[DFT-PBEsol] Ca3Mg3In2 (P-62m), (10-10) surface, 20.8 Å film: surface energy = 0.9 J/m2